[transition-state theory on rev-vdW-DF2//r²SCAN+rVV10] bare TiN(100), reaction Ru(tmm)(CO)3 → Ru(tmm)(CO)2* + CO* (Ru(tmm)(CO)3 = tricarbonyl(trimethylenemethane)ruthenium) at a full inhibitor layer of acetylacetone (enol) (bound by Hacac → C5H7O2* + ½ H2; 3.4 per nm²), 1.78 nm² cell, gas at 10 Pa (remark: not checked against measurements; from a constrained structure, not a true saddle; with estimated vibrations): decadic logarithm of the reaction probability per incident molecule at 250 °C = -37.2